Computed values

MgxZn1−xSiN2 (x = 0.625) in Pna21, no. 33, configurationally random alloy by r2SCAN => formation energy -1.22 eV per atom
LixAg1−xTaO3 (x = 0.75) in R3c, no. 161, configurationally random alloy by r2SCAN => formation energy -2.75 eV per atom